DFT-PBEsol run on EuCa₆ [R-3, no. 148], -1.2% biaxial strain parallel to (0001) finished: magnetization M = 1.06 Bohr magnetons per atom
WC run on Ba2LuRuO6 [Fm-3m] finished: magnetization M = 0.29 Bohr magnetons per atom
DFT-r2SCAN run on MnFe₂Pt₂Ni₅ [P4/mmm, no. 123], uniaxial strain ∥ [100]: +1% finished: magnetization M = 1.35 Bohr magnetons per atom
DFT-PBEsol run on NaFeSb₂O₆ [R3, no. 146], constrained to the NaFeBi₂O₆ lattice finished: magnetization M = 0.50 Bohr magnetons per atom
DFT-HSE06 run on Bi₂RuFeO₆ [C2/m, no. 12] finished: magnetization M = 0.60 Bohr magnetons per atom
HISS run on LaMnSbO₆ [P312, no. 149], +2% equibiaxial strain in (0001), other strain components zero finished: magnetization M = 0.33 Bohr magnetons per atom
DFT (LDA) run on Co₂Pt [Cmcm, no. 63], -3.6% strain along the [100] axis, no transverse cell relaxation finished: magnetization M = 1.24 Bohr magnetons per atom
DFT-PBEsol run on Li₂MnGeSe₄ [I-42m, no. 121] finished: magnetization M = 0.62 Bohr magnetons per atom
LAK run on BiCrCl₆ [C2, no. 5], constrained to the BiCrBr₆ lattice finished: magnetization M = 0.38 Bohr magnetons per atom
DFT-PBEsol run on Co₃Ga₂Ge [Cmmm, no. 65], (001)-layered antiferromagnetic order finished: magnetization M = 0.00 Bohr magnetons per atom
DFT-PBEsol run on Mg₅MnS₆ [C2/m, no. 12] finished: magnetization M = 0.42 Bohr magnetons per atom
MGGAC run on B2 TiCo finished: magnetization M = 0.45 Bohr magnetons per atom
DFT-r2SCAN run on NdAgIn₃ [I4mm, no. 107] finished: magnetization M = 0.70 Bohr magnetons per atom
WC run on chromous sulfide (CrS) [P6₃/mmc, no. 194], +1.2% biaxial strain parallel to (0001) finished: magnetization M = 0.00 Bohr magnetons per atom
DFT-r2SCAN run on CrFe2Cu [I4/mmm] (remark: doubtful) finished: magnetization M = 0.56 Bohr magnetons per atom
DFT-PBEsol run on ZrTaFe₃Co [R3m, no. 160] finished: magnetization M = 0.00 Bohr magnetons per atom
v2-sregTM run on Hf2VS2Se4 [P-3m1], +1.6% uniaxial strain along [0001], other dimensions held finished: magnetization M = 0.12 Bohr magnetons per atom
DFT-PBEsol run on MoCu3S4 [P-43m] finished: magnetization M = 0.06 Bohr magnetons per atom
DFT-r2SCAN run on vanadium tribromide (VBr₃) [C2/m, no. 12], (100)-layered antiferromagnetic order finished: magnetization M = 0.00 Bohr magnetons per atom
MS-PBEl run on magnetite (Fe3O4) [Fd-3m], +2% uniaxial strain along [110], other dimensions held finished: magnetization M = 0.57 Bohr magnetons per atom; vs measured: unstrained Fe3O4 (magnetite, Fd-3m): saturation moment per atom 0.583 μB (saturation moment per formula unit)
DFT-r2SCAN run on ScMnAl [Imma, no. 74] finished: magnetization M = 0.00 Bohr magnetons per atom
DFT-r2SCAN run on Mn₅Co₆Zn [Cmmm, no. 65] finished: magnetization M = 1.63 Bohr magnetons per atom
MVS run on Co₃Ag₂Cu₂ [Cm, no. 8] finished: magnetization M = 0.80 Bohr magnetons per atom
DFT-PBEsol run on CuCoRhF₆ [P312, no. 149], uud spin arrangement finished: magnetization M = 0.11 Bohr magnetons per atom